compound	symmetry	case	method	hole effective mass mh* harmonically averaged over directions [mₑ]	strain energy Es [meV atom⁻¹]	average in-plane stress (tensile positive) [GPa]
Li2CdSiO4	C2/m	+1.2% biaxial strain in the (001) plane	DFT (PBE)	1.326	1.798	2.319